formula, symmetry, theory, remark, polycrystalline transverse sound velocity [km s⁻¹], ΘD (elastic) [K]
palladium nickel silicide (PdNiSi₂), Pmm2, DFT-PBEsol, -, 2.472, 356.4
Sr₄SeS₃, Pm-3m, PET-OMat-S+D3(BJ) (machine-learned potential), -, 2.901, 316.3
Hf₂TaNbWC₅, Cm, PET-OMat-S (machine-learned potential), -, 3.733, 545.3
Ga₄SbAs₃, P-43m, DFT-PBEsol, -, 2.643, 301.6
RbKH2In2B2P4O18, P1, SevenNet-l3i5 (machine-learned potential), -, 2.884, 408.4
SnGeSi4O12, C2, SevenNet-l3i5 (machine-learned potential), -, 2.968, 401.6
K4MgNi3F12, Im-3m, PET-OMat-S+D3(BJ) (machine-learned potential), not the ground state, 3.406, 478.3
Sr₃Zn₆AsP₂Sb₃, P31m, PET-OMAD-S (machine-learned potential), -, 1.990, 232.2
Nb12Al2GaSn, Fm-3, PET-MAD-S 1.6 (machine-learned potential), -, 2.508, 320.7
Al₆PAs₅, Pm, GFN1-xTB (tight binding), -, 2.841, 339.9
ZnCd2Hg3Te6, P1, MACE-MPA-0 (machine-learned potential), -, 1.464, 148.6
Ga₄Sb₃As, P-43m, PET-MAD-S 1.6 (machine-learned potential), -, 2.414, 264.8
NaLi3Nb4O12, R3, SevenNet-l3i5 (machine-learned potential), -, 2.789, 404.6
yttrium hafnium zirconium oxide (Y₄HfZr₃O₁₄), R-3m, SevenNet-l3i5 (machine-learned potential), -, 3.862, 538.2
Si₄Ge₃C, P-43m, SevenNet-l3i5 (machine-learned potential), -, 3.130, 392.2
calcium aluminum gallium oxide (Ca₂Al₇GaO₁₄), P1, MACE-MPA-0+D3(BJ) (machine-learned potential), -, 3.777, 540.2
Ti₄CN₃, Pm-3m, DFT-PBEsol, -, 6.379, 992.8
Cs₃P₂Br₄Cl₅, P1, SevenNet-0 (machine-learned potential), -, 0.884, 88.45
yttrium thorium nitride (YTh₃N₄), Pm-3m, DFT-PBEsol, -, 3.017, 394.6
Al₆PSb₅, Pm, PET-OMat-S (machine-learned potential), -, 2.753, 298.4
In₄PN₃, P-43m, DFT-PBE, -, 2.641, 333.3
aluminum gallium antimonide (Al₃GaSb₄), P-43m, DFT-PBE, -, 2.576, 274.0
BPS₃O, P1, DFT-PBEsol, -, 3.738, 479.1
AlIn5N6, P31m, MACE-MPA-0 (machine-learned potential), -, 3.052, 410.8